DFT results

the reaction Ru(acac)2(CO)2* → Ru(CH3C(O)CHC(CH2)O)(acac)(CO)2* + H* on Ru(10-15) precovered with 4.1 CH3 per nm², 1.69 nm² cell, acac: acetylacetonate by rev-vdW-DF2 (remark: this method missed its lab check on clean surfaces' barriers; it binds differently on the clean surface) -> transition-state energy relative to that on the clean surface, both referenced to the gas phase 1.26 eV
SiH3CH3(ads) → CH3(ads) + SiH3(ads) on Si-terminated MoSi2(112) (tetragonal phase) precovered with 6.5×10¹⁴ Br atoms/cm², lateral cell area: 1.24 nm² by harmonic transition-state theory on rev-vdW-DF2 (remark: this method missed its lab check on clean surfaces' barriers; the layer has a lower arrangement that the search missed; the surface itself rearranges; the layer rearranges into a higher form than its reference, and a lower one may exist) -> log10 γ (reaction probability per gas-phase collision with the surface, no blocking by the layer, 300 °C) -23.1
Si DB backed by three O atoms near the Si0.75Ge0.25(110)/SiO2 interface, Si0.75Ge0.25 strained to Si, 4.3 Å into the amorphous SiO2 from interface 2, total charge 0, reaction: Si• + H2O → Si-OH + H by r²SCAN (remark: one path at one site in one model; an end point may not be fully relaxed; r2SCAN's zero-point terms may not suit the hybrids; not checked against measurements) -> transition-state energy relative to the isolated neutral dangling bond and gas-phase H2O 0.02 eV
aqueous cleavage of the Si-O bond of SiH(CH3)2-OSiH3 (a cluster model of a silylated oxide or low-k film) by water (helped by H3PO4), 3 extra explicit H2O, [etchant] = 1 M, associative pathway by LC-ωPBE-D3(BJ)/SMD//B3LYP-D4 (remark: this method missed its lab check) -> free energy of the pre-reaction complex with respect to the isolated reactants at 25 °C 20.7 kJ mol⁻¹, ΔG‡(TS1) relative to separated reactants (Si–O formation + 2 H transfers, 25 °C) 91.5 kJ mol⁻¹, free energy of the adduct intermediate relative to the isolated reactants at 25 °C 90.5 kJ mol⁻¹, Gibbs free energy change from the separated reactants to the product complex at 25 °C 33.5 kJ mol⁻¹
reactant complex of the gas-phase abstraction Nb((CH3)3CN)(N(CH3)2)3 + CH3 → Nb((CH3)3CN)(CH3NCH2)(N(CH3)2)2 + CH4, in the doublet electronic state by PBE0-D3(BJ)//ωB97X-D3(BJ) (remark: not checked against measurements) -> enthalpy relative to the separated reactants at 298 K -9.1 kJ mol⁻¹
the gas-phase abstraction Ru(acac)3 + H → Ru(CH3C(O)CHC(CH2)O)(acac)2 + H2, acac: acetylacetonate by ωB97M-V//ωB97X-D3(BJ) (remark: this method missed its lab check on transition metals' reaction enthalpies) -> ΔH of reaction at 298 K -40.5 kJ mol⁻¹, ΔrG(100 °C, 1 bar) -46.3 kJ mol⁻¹, ΔrG(200 °C, 1 bar) -48.2 kJ mol⁻¹, ΔrG(300 °C, 1 bar) -50.3 kJ mol⁻¹, ΔrG(400 °C, 1 bar) -52.4 kJ mol⁻¹
InN(0001)-(2×2)-In_ad, clean surface, reaction SiH2Cl2(g) → SiH2Cl* + Cl* (dissociative adsorption; SiH2Cl goes to the In adatom and Cl to the In rest atom) at an adatom and the nearest rest atom (bare In and bare In), lateral cell area of 1.30 nm² by RPBE//r²SCAN+rVV10 (remark: not checked against measurements; its electronic state is in doubt; the path was followed in a higher electronic state) -> reaction energy relative to the separated reactants -0.65 eV
isolated Mg adatom at a close-packed step edge of Nb(110) by PBEsol (remark: the same calculation in r2SCAN+rVV10 missed its lab check on barriers) -> diffusion barrier for hops on the terrace above the step 0.091 eV, Ed for hopping along the lower side of the step edge 0.142 eV, step-descent barrier by hopping, from the upper step edge 0.515 eV, ESB for a descending hop (descent transition state relative to terrace transition state) 0.492 eV, energy barrier for an adatom at the upper step edge to descend by exchange with a step-edge atom 1.097 eV, ESB for descent by exchange (descent transition state relative to terrace transition state) 1.074 eV
ordered Hf0.5Zr0.5O2 [Pc, monoclinic], complex of aluminum incorporated on the zirconium sublattice and tungsten incorporated on the hafnium sublattice (Al_Zr–W_Hf), polar orthorhombic phase, Hf and Zr in alternate (001) planes, charge -3, spin 1, about C1 symmetry, nucleus: O with 1 Al at 1.83 Å, 1 W at 2.09 Å and 1 Zr at 2.12 Å, 2.09 Å from the atom with the most spin by r²SCAN on HSE06 geometries -> integrated spin magnetization in the atom's Voronoi volume 0.107 electrons
amorphous Ga2O3, Ga atom (neighbours O at 1.80, 1.82, 1.82 and 1.88 Å; nearest metal Ga at 2.89 Å; 2.51 Å from the defect) at interstitial H (charge +1; as a hydroxyl; nearest metals Ga at 2.5 Å, Ga at 2.5 Å, Ga at 2.8 Å, Ga at 2.9 Å and Ga at 3.2 Å) by r²SCAN (remark: not checked against measurements; a learned potential made the glass; includes a lasting rearrangement of the glass; without the cell's charged background, about 0.2 eV higher per unit of positive charge; with the core hole its sign may differ) -> Ga 1s binding energy shift without final-state effects, relative to the Ga average in the defect-free film 0.41 eV, ΔEB(Ga 1s, initial state) with respect to the same site in the defect-free cell 0.26 eV
Si2N2O, recoiling N atom, sinoite, lattice axes ordered c < b < a, site with 3 bonds to Si, 200-atom cell, 0 K, primary knock-on directed roughly 3° off [-100], 76° from the nearest bond direction, line passing 0.2 Å from the N atom 3.9 Å ahead, single MD trajectory, recoil energy 18.8 eV by PBEsol on r²SCAN geometries (remark: not checked against measurements) -> max. PE over trajectory frames (perfect lattice taken as zero) 15.32 eV
antipolar orthorhombic (Pbca) Hf0.5Zr0.5O2 with Ce on 6.25% of the cation sites, clamped to the polar phase's (001) plane at +3% biaxial strain, in its own lowest orientation, one quasi-random Hf15Zr15Ce2O64 cell by r²SCAN+rVV10 -> average effective coordination number of Ce 6.7, average length of bonds to Ce 2.285 Å, average effective coordination number of Hf 6.8, average length of bonds to Hf 2.159 Å, average effective coordination number of Zr 6.8, average length of bonds to Zr 2.172 Å
non-crystalline In–Ga–Zn oxide with [In]:[Ga]:[Zn] = 3:1:1, O atom (bonded to 2 In and 2 Zn; 2.98 Å from the defect) at interstitial H (charge -1; as H on metal; nearest metals Zn at 1.6 Å, In at 2.3 Å, In at 2.6 Å, Zn at 3.7 Å and Ga at 3.7 Å) by r²SCAN (remark: not checked against measurements; a learned potential made the glass; usually not the lowest form at this charge; includes a lasting rearrangement of the glass; without the cell's charged background, about 0.2 eV higher per unit of positive charge; with the core hole its sign may differ) -> O 1s binding energy shift without final-state effects, relative to the O average in the defect-free film -0.03 eV, ΔEB(O 1s, initial state) with respect to the same site in the defect-free cell 0.05 eV
isolated Pd atom adsorbed at the B-type ledge of Hf(0001) (triangular microfacet geometry) by PBEsol (remark: the same calculation in r2SCAN+rVV10 missed its lab check on metal adatoms) -> Ead at the lower side of the step edge (isolated-atom reference, negative = stable) -5.860 eV
HMDS on bare Ti(0001), adsorbed without dissociation, 0.84/nm² by r²SCAN+rVV10 (remark: the slab's magnetism is unchecked; the slab's magnetism is probably much exaggerated; at best metastable, as a reacted form is lower in r2SCAN+rVV10) -> length of the shortest adsorbate-to-surface C-Ti bond 2.74 Å, length of the shortest adsorbate-to-surface N-Ti bond 2.42 Å, largest-magnitude change in Si-N bond length on adsorption (signed) 0.066 Å, largest-magnitude change in N-H bond length on adsorption (signed) 0.020 Å, largest-magnitude change in C-H bond length on adsorption (signed) 0.016 Å
low-cristobalite SiO2 (101) facet terminated by single silanols at 4.9/nm², C atom (in C10H15Sr; bonded to 3 C and Sr; one of 5 alike) of reacted Sr(C5Me5)2 (split into C10H15Sr (on O) and C10H16 (with H from the slab, with no bond to the surface)), adsorbate coverage of 0.61 per nm² by PBEsol ΔSCF on r²SCAN+rVV10 geometries (remark: its lab check passed, but had no case like this; other products may be lower) -> BE(C 1s) relative to E_vac of the surface prior to adsorption (single-line experimental calibration) 288.68 eV